Simulation summary

A N self-interstitial in Ga3AlN4 (Cm) (at the chemical potential limit most favorable to the defect) was studied in r2SCAN with HSE06 band edges, where its defect formation enthalpy with the Fermi energy at midgap equals 5.59 eV.